Computed values

[SevenNet-0 (machine-learned potential)] tetragonal Hg₅CrNi₂O₈ (mercury chromium nickel oxide) (space group P4/mmm): volume = 14 Å³/atom
[r²SCAN] monoclinic InAl₅As₅Sb (space group Cm), under uniaxial strain of -0.8% in the [010] direction: volume = 25 Å³/atom